Computed values

Calculations on the gas-phase protolysis SiHCl2OH + H2O → SiHCl(OH)2 + HCl with ωB97X-D3(BJ) yield a distance between the Si and Cl atoms of the reacting bond in the first reactant of 2.04 Å, a Si-Cl Mayer BO (reacting bond, reactant 1) of 1.18, a first reactant's Hirshfeld charge on silicon of 0.41 e, a H–O interatomic distance for the bond undergoing reaction in the second reactant of 0.96 Å and a H–O Mayer bond order in the second reactant (reacting bond) of 1.00.
Calculations on gaseous BaF2 (name: barium difluoride) with binary-encounter-Bethe (BEB) theory on G0W0 levels//ωB97X-D3(BJ) (remark: not checked against measurements; too low, as an outer core shell is left out) yield an electron energy at the ionization cross section maximum of 88 eV.
With PBEsol on r2SCAN+rVV10 geometries, we obtain for a freestanding (111)-oriented HfO$_2$ thin film 6 cation layers thick, cut from the ferroelectric orthorhombic Pca2_1 phase (polar axis c, with 1 × (OH⁻ added on the positive face and H⁺ added on the negative face), doped with 1 Ti for Hf per 45 Å² cell, dopants in the middle layers) (remark: not checked against measurements; sensitive to the arrangement of H; its sign can depend on which middle layer the dopants took) a vacuum-level step change ΔΔE_vac (doped minus undoped, positive minus negative side of the polarisation) of -0.07 eV.
Calculations on S$_{O}$–Va$_{O}$ in beta-gallium sesquioxide (O sites with 3 Ga ligands, mean bond length 1.91 Å, and 4 Ga ligands, mean bond length 2.01 Å, net spin moment 0 μB when the charge is +2 and 1 μB when it is +1, metastable geometry at charge +1) with DD-r2SCAN (remark: one charge is never the lowest (negative U); the host also self-traps holes; such barriers missed their lab check, and real ones can be far lower) yield a hole capture barrier E$_b$ (classical, CCD, initial charge state q = +1) of 2.36 eV.
Calculations on Si self-diffusion in bulk diamond-cubic Si (charge state of the defect: 0) with hybrid DFT (HSE06) (remark: not checked against measurements) yield an E^f$_{SIA}$ (Si) of 4.18 eV.
With HSE06 on r2SCAN geometries, we obtain for F-43m CdTe containing 4.5×10²⁰ cm⁻³ of Br_Te defects (3.12% of Te sites) (ordered doping with neutral centers, lattice parameters constrained to undoped r2SCAN+rVV10 values, excluding spin-orbit coupling) (remark: not checked against measurements) a rigid-band Fermi level above the CBM of the pristine host at the same electron density of 1.035 eV and a Fermi-level DOS of the undoped crystal in the rigid-band approximation (RBA) at the same electron density n of 1.6e+21 per eV per cm³.
Calculations on the Mn$_{Si}$ defect in zinc-blende SiGe (space group F$\bar{4}$3m, #216) (an ordered alloy, charge -1, spin 2, about Cs symmetry, nucleus: Si with 4 Ge at 2.39 to 2.41 Å, 3.94 Å from the atom with the most spin, mean of 2 alike) with hybrid DFT (HSE06) (remark: may be spin-contaminated; the isotropic part lacks core polarization) yield an isotropic ²⁹Si hyperfine parameter A$_{iso}$ of -4.10 MHz and an anisotropic part b of the silicon-29 hyperfine interaction (where A∥ = a + 2b) of 0.26 MHz.
With r2SCAN+rVV10, we obtain for MoCl$_5$ on F-terminated wurtzite ZnO(10$\bar{1}$0), 11.9 F per nm² (molecular adsorption, coverage 0.75 nm⁻²) (remark: partly dissociated, with a bond stretched by over 18%; the surface is metastable, as it has a lower form; at best metastable, as a reacted form is lower in r2SCAN+rVV10; a bond of the surface opens) a shortest adsorbate–surface Cl–Zn distance of 2.22 Å, a shortest adsorbate–surface Mo–O distance of 1.68 Å and a largest adsorption-induced change in Mo-Cl bond length of 0.501 Å.
With DFT (PBEsol), we obtain for the band of the up-and-down vibration of H bonded to three Ru (the higher in wavenumber of 2 such; 3 modes per cell) at the reacting site after the step SiH2* → SiH* + H* (earlier: SiH4 dissociates at its bond to H, then the fragment gives H to the face) on bare Ru(0001) surface (slab model with a cell area of 1.0 nm²) (remark: not checked against measurements; one H had left the Si atom beforehand, which the equation doesn't show; the product may have lower forms) an out-of-plane IR intensity per cell of 0.6 km/mol.
Calculations on cubic ZnTe (zinc telluride) (space group F$\bar{4}$3m, #216) ((111)[$\bar{1}$$\bar{1}$2] shear loading, all other σ$_{ij}$ = 0) with DFT (r2SCAN) yield a frequency of the softest non-translational phonon mode in a small supercell under 31.5% shear strain (negative values denote imaginary modes) of 0.84 THz.
With r2SCAN on HSE06 geometries, we obtain for S$_{O}$–F$_{i}$ in alpha-quartz silicon(IV) oxide (space group P3$_2$21, #154) (charge 0, spin 1/2, about C1 symmetry, nucleus: S with 1 Si at 2.09 Å, part of the defect and with the most spin) (remark: the isotropic part lacks core polarization) a ³³S hfcc a$_{iso}$ of 45.4 MHz and an anisotropic ³³S hyperfine parameter b (A∥ = a + 2b) of 81.2 MHz.
Calculations on H$_{i}$–H$_{i}$ in zircon-type ZrSiO$_4$ (charge +1, spin 1/2, about C1 symmetry, nucleus: O with 1 Si at 1.61 Å and 2 Zr at 2.16 to 2.21 Å, 2.16 Å from the atom with the most spin) with r2SCAN on HSE06 geometries (remark: this charge is never the stable one; in a test radical the isotropic part was over 25% off the all-electron value) yield a ¹⁷O hyperfine coupling (A$_{xx}$ + A$_{yy}$ + A$_{zz}$)/3 of -2.21 MHz and an anisotropic ¹⁷O hyperfine coupling constant b (A∥ = a + 2b) of -1.77 MHz.
With rev-vdW-DF2 with HSE06 band edges, we obtain for the Ni$_{i}$ defect in zinc-blende ZnS (space group F$\bar{4}$3m, #216) (chemical potentials referenced to the elemental phases) (remark: a lower state may be missing; not checked against measurements) a defect formation energy E^f for a mid-gap Fermi level of 2.06 eV and a lowest-formation-energy charge state at midgap of 0.00 e.
Calculations on MoF$_6$ over fluorinated c-Y$_2$O$_3$(111) (bixbyite, 3.1 F_br per nm²) (molecular adsorption, coverage 0.52 nm⁻²) with ωB97M-V//r2SCAN+rVV10 (remark: not checked against measurements; partly dissociated, with a bond stretched by over 18%; a bond of the surface opens) yield an adsorption energy, negative when adsorption is favourable of -3.04 eV.
Calculations on an O atom (neighbours Ga at 1.83 Å (which has 4 O), Ga at 1.87 Å (5 O), Ga at 1.97 Å (6 O)) in amorphous multicomponent oxide with In, Ga and Zn cations in a mole ratio of 1:4:1 (pristine, quenched model 2, 1 eV broadening, energies calibrated against the measured ZnO peak) with r2SCAN with a full core hole (remark: such values missed their lab check; a learned potential made the glass) yield a leading-edge position of the O K-edge XAS at σ$_{abs}$ = 0.25 Mb of 532.88 eV, an E$_{centroid}$ (O K-edge XAS, 528–548 eV) of 539.08 eV, a X-ray absorption peak energy E$_p$ (O K edge, 1st of 4 peaks) of 534.4 eV, an O K-edge photoabsorption peak location (no. 2 of 4) of 537.7 eV, an O K-edge absorption peak energy (3rd of 4 peaks) of 540.3 eV and a photon energy of the 4th of 4 absorption maxima at the oxygen K edge of 544.4 eV.
With ωB97X-D3(BJ), we obtain for gaseous W((CH3)3CNH)Cl5 a molecular dipole moment of 5.65 D.
Calculations on a Ga atom (bonded to 4 O; 3.63 Å from the defect) (the lower in coupling of 2 such) at an O vacancy holding one H (charge -1; as H on metal; the missing O was bonded to 3 Ga; nearest metals Ga at 1.6 Å, Ga at 1.8 Å, Ga at 2.5 Å, Ga at 3.4 Å and Ga at 3.6 Å) in amorphous In-Ga oxide (In:Ga = 1:5) with DFT (r2SCAN) (remark: such values missed their lab check; a learned potential made the glass; metals trap two of the electrons, and in HSE06 such forms are almost never as stable as charge +1) yield a ⁷¹Ga NMR quadrupolar coupling parameter C_Q of 23.0 MHz and an EFG asymmetry parameter η of 0.22.
With hybrid DFT (HSE06), we obtain for C$_{Si}$–Ti$_{Si}$ in beta-trisilicon tetranitride (overall spin moment 0 μB when the defect charge is -2, 1 μB when it is -3, metastable arrangement when it is -2) (remark: it has rearranged away from the named sites) a (2-/3-) level relative to the valence band maximum of 4.49 eV and a (2-/3-) level's depth below the conduction band minimum of 1.28 eV.
With hybrid DFT (HSE06), we obtain for Li$_{Al}$–O$_{N}$ in AlN (aluminium nitride) (charge +1, spin 1, about Cs symmetry, nucleus: Al with 4 N at 1.87 to 1.89 Å, 1.89 Å from the atom with the most spin, mean of 2 alike, the lower in isotropic coupling's size of 2 such) (remark: the isotropic part lacks core polarization) a ²⁷Al isotropic hyperfine coupling constant of -12.9 MHz and a ²⁷Al anisotropic hyperfine constant b (A∥ = a + 2b) of 0.67 MHz.
Calculations on the reaction PH3(g) + Cl* → PH2* + HCl(g) (exchange with a surface group; the molecule's H atom bonds to the surface group's Cl atom, and the rest of the molecule stays on the surface) at a surface Ga atom on otherwise clean (110)-oriented GaSb surface (H bonded to a neighbouring Sb, A = 1.58 nm² per cell) with transition-state theory on HSE06-D3(BJ)//r2SCAN+rVV10 (remark: not checked against measurements; the products lie above the transition state; the saddle may be that of another motion) yield a log10 of the reaction rate per free site in s⁻¹ from the gas at 1 Torr and 400 °C of 2.5, a log10 of the reaction rate per free site in s⁻¹ from the gas at 1 Torr and 550 °C of 2.7, a log10 of the reaction rate per free site in s⁻¹ from the gas at 1 Torr and 700 °C of 2.8, a log10 k$_{ads}$→TS (k in s⁻¹) at 400 °C of 4.9, a log10 k$_{ads}$→TS (k in s⁻¹) at 550 °C of 6.4 and a log10 k$_{ads}$→TS (k in s⁻¹) at 700 °C of 7.5.
With r2SCAN on HSE06 geometries, we obtain for Mg$_{In}$–Zn$_{In}$ in c-diindium trioxide (charge -1, spin 1/2, on the In site with 6 O at a mean 2.18 Å and the In site with 6 O at a mean 2.19 Å, about C1 symmetry, nucleus: O with 2 In at 2.17 to 2.26 Å and 1 Mg at 2.18 Å, with the most spin) (remark: this charge is never the stable one) a ¹⁷O quadrupole coupling constant of -12.3 MHz and a N↑ − N↓ in the atom's Voronoi cell of 0.769 electrons.
Calculations on the activated complex for oxygen diffusion into the aluminum-terminated (100) face of NiAl (end states: most stable surface site and most stable subsurface site down to 2.15 Å, moving atom: the most weakly adsorbed of 7 O per cell (10.6 nm⁻²), others remain adsorbed) with rev-vdW-DF2 (remark: the layer reconstructs the surface, and other reconstructions may be lower; a whole plane shifted sideways, so it may depend on the slab's size; the saddle leads to a state with a displaced host atom) yield a height of the oxygen atom over the uppermost atoms of the pristine surface of 0.41 Å, a shortest d(O–Al) of 1.80 Å, a shortest d(O–Ni) of 2.20 Å, a nearest-neighbor O–O distance between this atom and the rest of the layer of 2.46 Å and a net Bader charge of O of -1.65 e.
Calculations on an O atom (bonded to 1 In and 2 Ga; 3.32 Å from the defect) at interstitial H (charge -1; as H on metal; nearest metals Ga at 1.6 Å, In at 2.5 Å, In at 2.8 Å, In at 3.0 Å and Ga at 3.2 Å) in amorphous InGaO_x (In/Ga = 2/1) with DFT (r2SCAN) (remark: not checked against measurements; a learned potential made the glass; usually not the lowest form at this charge; without the cell's charged background, about 0.2 eV higher per unit of positive charge; with the core hole its sign may differ) yield an initial-state O 1s core-level shift (CLS) from the mean O binding energy in the defect-free film of 0.14 eV and an initial-state ΔBE(O 1s) vs. the same atom without the defect of 0.06 eV.
With HSE06 on r2SCAN geometries, we obtain for an O atom (bonded to 1 Ga and 3 Zn; 3.86 Å from the defect) at an O vacancy holding two H (charge +2; as one H on metal and a hydroxyl; the missing O was bonded to 2 Ga and 1 Zn; nearest metals Ga at 1.8 Å, Zn at 2.2 Å, Ga at 2.9 Å, Zn at 3.1 Å and Ga at 3.2 Å) in amorphous Ga-Zn oxide (Ga:Zn = 1:1) (remark: such values missed their lab check; a learned potential made the glass) an electric quadrupole coupling constant C_Q of the O-17 nucleus of -2.67 MHz.
Calculations on gaseous In(Me-amd)2 (name: bis(N,N'-dimethylacetamidinato)indium) with ωB97M-V//ωB97X-D3(BJ) (remark: not checked against measurements) yield an adiabatic IP of 4.79 eV.
Calculations on SiH$_2$I/IrSi(011) (b < a < c setting, Si-terminated) with 8.3 I/nm² preadsorbed (periodic surface cell of 1.57 square nanometres) with rev-vdW-DF2 (remark: the layer rearranges into a higher form than its reference, and a lower one may exist; an adsorbed state may be short-lived) yield a shortest Si-Ir distance (adsorbate Si, surface Ir) of 2.33 Å, a shortest H-Ir distance (adsorbate H, surface Ir) of 1.74 Å, a shortest I-Si distance (adsorbate I, surface Si) of 2.70 Å, a largest Si-H bond length inside the adsorbate of 1.70 Å and an intra-adsorbate Si–I bond length of 2.60 Å.
With hybrid DFT (HSE06), we obtain for the N$_{i}$ defect in tetragonal MgZnSe$_2$ (space group P$\bar{4}$m2, #115) (alloy with an ordered atomic arrangement) (remark: a lower state may be missing; the host's gap may be too narrow; this method missed its lab check) a (1+/0) level relative to the valence band maximum of 1.02 eV, a donor ionization energy (1+/0) of 1.93 eV, an acceptor ionization energy (0/1-) of 1.53 eV and a (0/1-) level's depth below the conduction band minimum of 1.41 eV.
With DFT (r2SCAN), we obtain for Sc on Hf's site next to Sc on Hf's site in HfZrO4 (space group Pc) (an ordered alloy, in its lowest form at each charge) (remark: not checked against measurements) a relaxation volume in charge state 0 of 3.8 Å³, a biaxial strain coefficient of the formation energy, (001) plane, tensile strain positive, charge state q = 0 of 2 meV/% and a strain coefficient of the formation energy for uniaxial stress along [100], tension positive, charge state q = 0 of 52 meV/%.
Calculations on Al on Ti's site next to interstitial H in rutile TiO2 (space group P42/mnm) (charge +1, spin 1/2, about C1 symmetry, nucleus: O with 3 Ti at 1.90 to 2.12 Å, 2.73 Å from the atom with the most spin) with r2SCAN on HSE06 geometries (remark: the sign means little, as η is near 1) yield a ¹⁷O quadrupole coupling constant of -1.36 MHz.
Calculations on Ge$_{Zr}$–O$_{i}$ in baddeleyite (zirconium(IV) oxide) (charge 0, at a 4-fold site of O, C1 symmetry, atom: the defect's O, with 1 O, 1 Ge and 2 Zr as neighbours) with DFT (r2SCAN) (remark: the structure may be metastable in r2SCAN) yield a highest single-atom vibrational wavenumber with all other atoms frozen of 719 1/cm, a ν̃_E (intermediate-stiffness axis, all other atoms fixed) of 550 1/cm and an Einstein wavenumber along the softest principal axis (all other atoms fixed) of 245 1/cm.
With LAK on r2SCAN geometries, we obtain for an O atom (bonded to 2 In, 1 Ga and 1 Zn; 3.36 Å from the defect) at an O vacancy (charge 0; the missing O was bonded to 2 In and 1 Zn; nearest metals In at 2.0 Å, Zn at 2.3 Å, In at 2.6 Å, Zn at 2.6 Å and In at 3.0 Å) in amorphous multicomponent oxide with In, Ga and Zn cations in a mole ratio of 2:1:3 (remark: such values missed their lab check; a learned potential made the glass; it may ionize in a larger cell) an electric quadrupole coupling constant C_Q of the O-17 nucleus of -2.58 MHz.
With r2SCAN+rVV10, we obtain for one cobalt adatom on a 1×1 commensurate niobium overlayer two atomic layers thick on Mo(110) (remark: functionals disagree on its spin; the added element's arrangement is assumed) a shortest adatom–Nb bond length at the global-minimum site of 2.51 Å, an elevation above the unadsorbed surface's outermost atom at the energetically lowest site of 1.88 Å, a Bader charge in the ground-state adsorption site of -0.40 e and an absolute Hirshfeld spin moment of the adatom at its most stable site of 1.88 μB.